- MgO in Fm-3m, N on O's site next to Na on Mg's site, charge +3, spin 1/2, about C1 symmetry: DD-PBE0 on HSE06 geometries net unpaired spin on all magnesium atoms combined 0.03 electrons, net unpaired spin on all nitrogen atoms combined 0.58 electrons, net unpaired spin on all sodium atoms combined 0.00 electrons, net unpaired spin on all oxygen atoms combined 0.39 electrons